With r²SCAN, we obtain for the neutral point defect V_O (3-fold site) in Sr2FeAs2O6 in C2/m, no. 12 (33-atom cell, μ_i = μ_i(pure element)) an energy of formation of 3.68 eV.

With HSE, we obtain for a neutral B interstitial in ScHfN2 in P63/mmc (32-atom cell, from the pure elements) (remark: doubtful: it includes the strain energy of another functional's geometry) an energy of formation of 3.69 eV.